Computed values

ordered Sr0.25Ca0.75F2 [Pm-3m]
functional: r2SCAN
F 2p orbital occupancy per atom: 5.8
centroid of the occupied F 2p PDOS (E_VBM = 0): -1.07 eV